Compound & Case & Functional & Remark & Result \\
\hline
initially bare Si(111), with adatoms and rest atoms (2×2), after adsorbing 3.9 H per nm² & 1.53 nm² cell & HSE06//r2SCAN+rVV10 & r2SCAN+rVV10 missed its lab check on level shifts & highest occupied level of the slab (relative to vacuum) -4.98 eV; lowest unoccupied level of the slab (relative to vacuum) -3.62 eV \\
amorphous SiO$_2$ with a surface OH concentration of 4.1 × 10¹⁴ cm⁻² & etch step (*O)2SiF2 + Cl2(g) → (*O)SiClF2 + *OCl (Cl2 breaking the Si-O back bond; once the site has reacted with 1 HF), at the Si that starts bonded to F at 1.57, F at 1.58, O at 1.61 and O at 1.61 Å, whose 1.61 Å bond breaks, 1.45 nm² cell & r2SCAN+rVV10 & one patch of a glass that a learned potential made; one site of one small amorphous model; the surface is metastable, as it has a lower form & highest occupied level of the slab (before the step, relative to vacuum) -8.37 eV; lowest unoccupied level of the slab (before the step, relative to vacuum) -2.12 eV; change in the cell's outward dipole (at the transition state, from the surface before the step) -0.04 e Å \\
amorphous Si$_3$N$_4$ with 4.3×10¹⁴ cm⁻² NH$_2$ and 4.3×10¹⁴ cm⁻² NH & full inhibitor layer of acetylacetone (enol) (bound by Hacac + NH2* → C5H7O2* + NH3), 1.16 nm² cell, 3.4 molecules per nm² & r2SCAN+rVV10 & one patch of a glass that a learned potential made; the slab has a lower form; this layer may not form & highest occupied level of the slab (relative to vacuum) -5.10 eV; lowest unoccupied level of the slab (relative to vacuum) -2.31 eV \\